According to DFT (r2SCAN), Cu at the Σ9 (221)[1-10] symmetric tilt grain boundary in bcc Mo (1.12 solute atoms per nm²) (remark: this method missed its lab check) has a segregation energy at the most favorable segregation site, referenced to the lowest-energy bulk Mo site (negative means segregation is favorable) of -1.52 eV.

According to r2SCAN-D4/SMD//B3LYP-D4, Si–O bond cleavage in Si(OH)<sub>3</sub>-OSi(OH)<sub>3</sub> (a cluster model of SiO<sub>2</sub>) by HF in aqueous solution (no extra explicit H2O, [etchant] = 1 M, associative mechanism) (remark: this method missed its lab check) has an overall free-energy barrier ΔG‡ (25 °C, largest climb from the reactants or any earlier minimum) of 87.7 kJ/mol and a per-bond log10 TST rate (rate in s⁻¹) for 1 M etchant at T = 25 °C of -2.6.

At the optB86b-vdW on r2SCAN geometries level, silicon diffusion by exchange with a vacancy in W in Pm-3n (substituting for W, as a complex with a vacant W site) (remark: not checked against measurements) shows a migration barrier within the (001) plane of 2.50 eV, an upper bound on the migration barrier for three-dimensional diffusion of 2.64 eV, a highest saddle-point energy for solute jumps, relative to the most stable solute–vacancy pair of 1.38 eV and a solute–vacancy binding enthalpy at 0 K (positive when the pair is bound) of 0.26 eV.

According to DFT (r2SCAN), interstitial gold (Au<sub>i</sub>) diffusion in wurtzite ZnO in P6<sub>3</sub>mc (path: the lowest for long-range travel, charge +1) (remark: a rival form or path lies close; it may have changed its form; not checked against measurements) has a hopping barrier for (001) biaxial strain of +2% of 0.976 eV.

At the harmonic transition-state theory on RPBE//rev-vdW-DF2 level, CHCHCHCHCCHCH(ads) → CHCHCCHCHCHC(ads) + H(ads) on NiSi(010) (Ni/Si termination, b < a < c) shows a 200 °C forward rate constant, log10(k/s⁻¹) of 3.3, a 300 °C forward rate constant, log10(k/s⁻¹) of 5.0 and a 400 °C forward rate constant, log10(k/s⁻¹) of 6.2.

At the hybrid DFT (HSE06) level, interstitial C near the interface of nitrided SiO2 on the polar faces of 4H-SiC (5.6 Å into the amorphous SiO2 from interface 1, the Si face, (0001), of 4H-SiC against nitrided SiO2, bonded to 1 O + 1 Si at charge +2, bonded to 1 O + 2 Si at charge -1) (remark: one site in one model) shows an integrated spin density in charge state 0 of 0.00 μB, a shortest bond distance from the C atom, to a neighbouring O, charge state 0 of 1.221 Å and an IAO partial charge on C (charge state 0) of -0.19 e.

At the HSE06-D3(BJ)//r2SCAN+rVV10 level, the reaction O-SbBr2* + H2O → O-SbBr(OH)* + HBr (co-reactant's ligand exchange; following O-H* + SbBr3 → O-SbBr2* + HBr; the grafted Sb is bonded to one O of the surface) on hydroxylated (101) surface of α-cristobalite SiO<sub>2</sub>, 4.9 OH nm⁻², all single silanols (1.63 nm² supercell) (remark: r2SCAN+rVV10 missed its lab check on barriers; a barrierless path may exist; a lower path may exist) shows an E<sub>a</sub> from the adsorbed state of 0.97 eV, a saddle-point energy relative to the separated reactants of 0.27 eV, a reverse barrier from the adsorbed products of 0.02 eV and an overall activation energy, largest rise from any state to a later one, with desorption included of 1.33 eV.

According to hybrid DFT (HSE06), N<sub>O</sub>-Cl<sub>O</sub> in α-Al<sub>2</sub>O<sub>3</sub> in R-3c (charge +1, spin 1/2, about C1 symmetry, nucleus: Al with 5 O at 1.87 to 1.99 Å and 1 N at 1.93 Å, 1.93 Å from the atom with the most spin) (remark: the isotropic part lacks core polarization) has an isotropic ²⁷Al HFCC of -18.9 MHz and a b(²⁷Al) = (A<sub>∥</sub> − A<sub>iso</sub>)/2 of 1.28 MHz.